Computed values

At the r2SCAN ΔSCF level, a Ga atom (with a share of the trapped electrons; neighbours O at 1.85, 1.88 and 1.90 Å; nearest metal Zn at 2.49 Å; 4.39 Å from the defect) at interstitial H (charge -1; as a hydroxyl; nearest metals Ga at 2.3 Å, Zn at 2.4 Å, Ga at 2.5 Å, Ga at 2.5 Å and Zn at 2.7 Å) in amorphous Ga-Zn oxide (Ga:Zn = 2:1) (remark: not checked against measurements; a learned potential made the glass; metals trap two of the electrons; includes a lasting rearrangement of the glass; without the cell's charged background, about 0.2 eV higher per unit of positive charge) shows a gallium 2p core-level binding energy minus its mean value in the film without defects of -0.47 eV.

According to LAK ΔSCF on r2SCAN geometries, a Ga atom (neighbours O at 1.83, 1.87, 1.88 and 2.03 Å; nearest metal Zn at 2.89 Å; 2.4 Å from the defect) at interstitial H (charge +1; as a hydroxyl; nearest metals Ga at 2.4 Å, Ga at 2.4 Å, Zn at 2.5 Å, Zn at 2.6 Å and Zn at 2.9 Å) in amorphous Ga-Zn-O with Ga:Zn = 1:1 (remark: not checked against measurements; a learned potential made the glass; without the cell's charged background, about 0.2 eV higher per unit of positive charge) has a gallium 2p core-level binding energy minus its mean value in the film without defects of 0.63 eV.